{"compound": "a-HfO2 terminated by OH at an areal density of 6.7 nm⁻²", "system": "band of the antisymmetric Hf-O stretch of OH bonded to two Hf (one mode per cell), simulation cell of 1.2 nm²", "method": "PBEsol", "remark": "not checked against measurements; one small patch, and a learned potential made the glass; less sure, as it couples to atoms that were held; rough, from few k-points", "per-cell infrared absorption intensity summed over x and y in the surface plane [km/mol]": 640}
{"compound": "wurtzite GaN", "space_group": "P63mc", "system": "Fe on Ga's site next to a vacancy of Ga, charge -2, spin 3, about C1 symmetry, nucleus: Ga with 4 N at 1.86 to 1.98 Å, 3.13 Å from the atom with the most spin, mean of 2 alike", "method": "HSE06", "⁶⁹Ga quadrupole coupling constant [MHz]": -24.5, "asymmetry of the EFG tensor": 0.18, "spin density integrated over the atom's Voronoi cell [electrons]": 0.021, "net s-electron spin within the atom's projector augmented-wave sphere [electrons]": 0.004, "site-projected net spin of p character (PAW sphere) [electrons]": 0.011, "atomic d spin population ρ_d (PAW sphere) [electrons]": 0.008}